Calculated properties

When orthorhombic Hf2ZnGa3 (Cmmm) is calculated with DFT-r2SCAN, the volume is 17.0 Å³/atom.
When tetragonal SrIrAs (I4_1md) is calculated with DFT-r2SCAN, the absorption of a small sphere in water (400 to 700 nm) is 21 μm²/μm³ and the absorption of a small sphere in water (700 to 1350 nm) is 7.4 μm²/μm³.